When an In atom (with a share of the trapped electrons; neighbours O at 2.16, 2.22, 2.23 and 2.26 Å; nearest metal Zn at 2.95 Å; 2.74 Å from the defect) at interstitial H (charge -1; as a hydroxyl; nearest metals In at 2.6 Å, In at 2.7 Å, In at 2.9 Å, Ga at 3.1 Å and In at 3.3 Å) in amorphous InGaZnO<sub>4</sub> with a low mass density of 5.53 g cm⁻³ is calculated with r²SCAN (remark: not checked against measurements; a learned potential made the glass; metals trap two of the electrons, and in HSE06 such forms are almost never as stable as charge +1; without the cell's charged background, about 0.2 eV higher per unit of positive charge; with the core hole its sign may differ), the In 1s XPS binding energy shift (initial-state approximation) referenced to the mean of all In sites in the defect-free film is 0.27 eV and the defect-induced initial-state shift in the In 1s binding energy of the same atom is 0.09 eV.